DFT results

Task: estimate the r2SCAN+U result for MnFeO3 [Cc].
Answer: maximum altermagnetic spin splitting 0.21 eV, average altermagnetic spin splitting 0.058 eV and energy of the lowest non-altermagnetic order relative to the lowest altermagnetic order 11.3 meV per magnetic atom

Task: estimate the PBEsol+DMFT at 600 K with a fixed double counting, paramagnetic result for NbV₃S₈ [#8] (double counting: fixed, bands: pbesol, kelvin: 600).
Answer: DMFT spectral gap in the paramagnetic state 0.0 eV, m*/m_band (DMFT) 1.90, Sommerfeld parameter γ per f.u. in dynamical mean-field theory (DMFT) 73.7 mJ/(mol K²), largest long-lived local moment along one axis in paramagnetic DMFT 0.90 Bohr magnetons and largest equal-time local moment ⟨m_z²⟩^(1/2) from dynamical mean-field theory (DMFT) 1.95 Bohr magnetons

Q: What does r2SCAN meta-GGA give for a (112) slab of HfWSi [#62]?
A: The electron work function is 4.31 eV.

Task: estimate the r2SCAN meta-GGA result for a (114) slab of Sc₄PtSi₄ [#12].
Answer: E_surf 1.45 J m-2

Task: estimate the r2SCAN meta-GGA result for Ta₄As₃ [#220].
Answer: atomic volume 17.1 A^3/atom

Task: estimate the r2SCAN+rVV10 result for a (001) slab of HgMn₄Te₄ [#129].
Answer: E_surf 0.15 J m-2

Q: What does r2SCAN+U give for Li₃Mn₈O₁₆ [#6]?
A: The calculated min. direct gap is 0.75 eV.

Q: What does r2SCAN+rVV10 give for Y₂Zn₂Se₅ [#137]?
A: The net magnetization is 0.00 Bohr magnetons per atom.

Task: estimate the r2SCAN meta-GGA result for Ga₂WN₄ [#33].
Answer: atomic volume 13.3 A^3/atom

Task: estimate the r2SCAN+U result for VAsO4 [Pnma].
Answer: heat of formation -1.92 eV atom⁻¹

Task: estimate the r2SCAN+rVV10 result for BiAuO(SO₄) [#15].
Answer: ρ 6.75 g/cm3, E_compound − E_competing phases 128 meV atom⁻¹ and cohesive energy (E_coh) 4.10 eV atom⁻¹

Q: What does PBEsol+DMFT at 600 K with a fixed double counting give for LiSr₄CuNi₂N₄ [#65] (double counting: fixed, bands: pbesol, kelvin: 600)?
A: The magnetic-ion character at the poorer band edge in DMFT, set to 0 if gapless or if a wide band determines the gap is 48 %.

Q: What does r2SCAN meta-GGA give for V₄CuGa₃ [#115]?
A: The atomic volume is 13.9 A^3/atom.

Q: What does r2SCAN meta-GGA give for Li₂CuAsS₄ [#82]?
A: The shear modulus is 20 GPa and the Young modulus is 53 GPa.

Q: What does r2SCAN+rVV10 give for TbTm₄OsTe₄ [#12]?
A: The heat of formation is -1.26 eV atom⁻¹.

Task: estimate the AFQMC on the volume (with the RPA's size correction) result for ScAlB₂O₆ [#15].
Answer: V_0 (AFQMC) 8.06 A^3/atom, relative AFQMC correction to the equilibrium volume -0.2 % and bulk modulus K calculated with AFQMC 238 GPa

Q: What does r2SCAN meta-GGA give for ScMo3Mn8Al6C6 [Cm]?
A: The heat of formation is -0.22 eV atom⁻¹.

Task: estimate the GGA-PBEsol result for dichromium phosphide [#62].
Answer: calculated bandgap energy 0.00 eV

Q: What does PBEsol+DMFT at 600 K with a fixed double counting, paramagnetic give for Nb₅Mn₃ [#229] (double counting: fixed, bands: pbesol, kelvin: 600)?
A: The DMFT spectral gap in the paramagnetic state is 0.0 eV, the m*/m_band (DMFT) is 1.29, the Sommerfeld parameter γ per f.u. in dynamical mean-field theory (DMFT) is 15.4 mJ/(mol K²), the largest long-lived local moment along one axis in paramagnetic DMFT is 0.28 Bohr magnetons and the largest equal-time local moment ⟨m_z²⟩^(1/2) from dynamical mean-field theory (DMFT) is 1.97 Bohr magnetons.

Task: estimate the r2SCAN meta-GGA result for LiFeGe [F-43m].
Answer: atomic volume 16.3 A^3/atom

Task: estimate the r2SCAN+rVV10 result for scandium thiophosphate [#14].
Answer: calculated bandgap energy 2.44 eV

Q: What does r2SCAN meta-GGA give for Sr₂CoSe₄ [#62]?
A: The max. atomic moment is 2.07 Bohr magnetons, the J_s is 0.00 T, the abs(P(E_F)) is 0.00 % and the lowest energy among non-FM spin configurations, referenced to FM is -47 meV per magnetic atom.

Q: What does r2SCAN+U give for MnFeSc2O6 [R3m]?
A: The calculated bandgap energy is 1.21 eV.

Q: What does r2SCAN+rVV10 give for Hg3BeS4 [Pmn21]?
A: The calculated bandgap energy is 0.80 eV.

Task: estimate the r2SCAN meta-GGA result for Nb₅TcO₁₅ [#9].
Answer: ρ 5.32 g/cm3, E_compound − E_competing phases 15 meV atom⁻¹ and cohesive energy (E_coh) 6.51 eV atom⁻¹

Task: estimate the r2SCAN+rVV10 result for Ga₃Se₄ [#38].
Answer: calculated bandgap energy 1.36 eV

Q: What does r2SCAN meta-GGA give for a (310) slab of Ba(O₂)₃ [#15]?
A: The electron work function is 4.97 eV.

Task: estimate the r2SCAN meta-GGA result for Hf2B [P-6m2].
Answer: net magnetization 0.00 Bohr magnetons per atom

Q: What does r2SCAN meta-GGA give for Ba2La2MgIr2O12 [R-3]?
A: The heat of formation is -2.40 eV atom⁻¹.

Q: What does r2SCAN meta-GGA give for SrZnSb₃ [#11]?
A: The heat of formation is -0.54 eV atom⁻¹.

Task: estimate the r2SCAN meta-GGA result for V2Mn3Ge [P63/mmc].
Answer: calculated bandgap energy 0.00 eV

Task: estimate the r2SCAN meta-GGA result for Ag₂GaAlTe₄ [#82].
Answer: shear modulus 18 GPa and Young modulus 47 GPa